Calculated properties

Pt3RhSn [Cmcm, #63] was studied in DFT-r2SCAN, where its electrons per atom (filled shells, Sn 5p) equals 2.6 and its band centre from the Fermi level (filled shells, Sn 5p) equals -5.07 eV.
Pd6AuSb [P4/mmm] was studied in DFT-r2SCAN, where its electrons per atom (filled shells, Sb 5p) equals 3.0 and its band centre from the Fermi level (filled shells, Sb 5p) equals -4.86 eV.